* MgBrAt [C2/m], sheet, 1 layer: HSEsol theoretical bandgap energy 3.90 eV